Calculated properties

1. beta-MgMoO4 (C2/m), (001) surface, ending in O (out of MgO) over Mo and, on the other side, ending in 2 O over Mg (out of MgO) and 2 O: r²SCAN mean surface energy 0.48 J/m², filled surface states above valence top 0.42 eV, mean tensile surface stress averaged over directions 0.9 N/m
2. ordered ZnTe0.5Se0.5 (P-4m2), neutral missing selenium atom, Se-rich: r2SCAN+rVV10 formation energy 3.8 eV
3. metallic silver (Fm-3m), (110)-oriented surface, outermost layer half a layer of Ag, subsurface Ag: r²SCAN tensile surface stress averaged over directions 1.0 N/m
4. Sr2CuGaO3S (P4/nmm), N on O's site, site 4f at 0.75 0.25 0.29, in the growth that favours it most: r2SCAN with HSE06 band edges (remark: further charges may be stable) formation energy with Fermi level in mid gap 2.98 eV
5. Ba3Sc2WO9 (P-3m1), (10-11) surface, ending in half a plane of BaO over ScO2: r²SCAN surface energy 1.3 J/m2
6. C10H12Co2N2O10 (P2_1/c), (010)-oriented surface, outermost layer half a layer of H, subsurface half a layer of CN, half a layer of CH, half a layer of CH, H, half a layer of CN, H, C, O, O, half a layer of H and C: r2SCAN+rVV10 outer atoms move out from slab middle (H) 0.38 Å
7. indium gallium zinc oxide (P2/m), gallium on the zinc site paired with gallium on the zinc site, an ordered alloy: r²SCAN lowest energy found relative to the nearest pair (charge +2, 4.61 Å apart) -0.08 eV, lowest energy found relative to the nearest pair (charge +2, 4.68 Å apart) -0.01 eV
8. Na2(NH3)2B12H12 (P-3m1), (0001)-oriented surface, outermost layer 3 H, subsurface N and 3 H: r2SCAN+rVV10 tensile surface stress averaged over directions -0.2 N/m
9. VCoNiRh (Pmmm), (111)-oriented surface, outermost layer VCoNiRh, subsurface VCoNiRh: r²SCAN work function 5.0 eV
10. zircon (ZrSiO4), silicon-site phosphorus paired with silicon-site phosphorus: r²SCAN transition level above valence band (+2/0) 4.55 eV, transition level above valence band (0/-2) 4.96 eV
11. lanthanum dititanate (P2_1), lanthanum on the titanium site, site 2a at 0.47 0.09 0.38: r2SCAN with HSE06 band edges (remark: further charges may be stable) zero phonon line (electron capture at charge 0) 3.16 eV, relaxation energy (electron capture at charge 0) 1.48 eV, mean phonon energy (electron capture at charge 0) 64 meV, lower bound on the Huang Rhys factor (electron capture at charge 0) 23.1, classical barrier to nonradiative capture (electron capture at charge 0) 0.47 eV, emission peak if radiative (electron capture at charge 0) 1.68 eV
12. wolframite-type nickel(II) molybdate, neutral missing nickel atom, Ni-rich: r2SCAN+U change of net moment 0.0 μB
13. Mg6TiO8 (Fm-3m), hydrogen interstitial defect: DD-RSH-CAM transition level above valence band (+1/0) 5.19 eV, transition level below conduction band (+1/0) 2.57 eV
14. Ir6Sn5B2 (P-62m), (10-10)-oriented surface, outermost layer Sn, subsurface Sn and 2 Ir: r²SCAN work function 4.7 eV
15. ZnBeGe2N4 (I-4), beryllium on the germanium site, site 2b at 0 0 0.5: HSE transition level above valence band (+1/0) 0.60 eV, transition level below conduction band (+1/0) 3.23 eV, transition level above valence band (0/-1) 0.81 eV, transition level below conduction band (0/-1) 3.02 eV, transition level above valence band (-1/-2) 1.48 eV, transition level below conduction band (-1/-2) 2.35 eV
16. calcite-type magnesium carbonate, oxygen-site nitrogen: r2SCAN with HSE06 band edges (remark: further charges may be stable) emission width at 300 K (electron capture at charge 0) 0.94 eV
17. Mg5NiO6 (C2/m), (10-1) surface, ending in Mg5NiO6 over Mg5NiO6, from the bulk band edges: r2SCAN+U electron affinity 0.8 eV
18. AlTa2O6 (P4_2/mnm), (001)-oriented surface, outermost layer TaO2, subsurface AlO2, from the bulk band edges: r²SCAN ionization potential 5.1 eV
19. B20 RuGe, (111)-oriented surface, outermost layer Ru, subsurface 3 Ge, from the bulk band edges: HSE ionization potential 4.7 eV
20. GaAl2N3 (Cc), N on Ga's site: r2SCAN with HSE06 band edges emission width at 300 K (electron capture at charge +1) 0.63 eV
21. Y0.5In1.5O3 (Ia-3), statistically disordered mixed crystal: r²SCAN volume 14 Å³/atom
22. MgCd2ZnTe4 (I-4): r2SCAN+rVV10 with HSE06 band edges p type limit above valence band -0.06 eV, n type limit below conduction band 0.08 eV
23. Ge0.929Zr0.071O2 (P4_2/mnm), statistically disordered mixed crystal: HSE calculated band gap 3.8 eV
24. In2S3 (R-3c), Mg on In's site: HSE transition level above valence band (+3/+1) 0.57 eV, transition level below conduction band (+3/+1) 0.82 eV, transition level above valence band (+1/-1) 0.81 eV, transition level below conduction band (+1/-1) 0.58 eV